First-principles data

According to HSE06 hybrid DFT, HfN4TaZr2 (space group P-6m2, hexagonal) has a DOS within ~0.4 eV of EF of 0.267 states/eV per atom.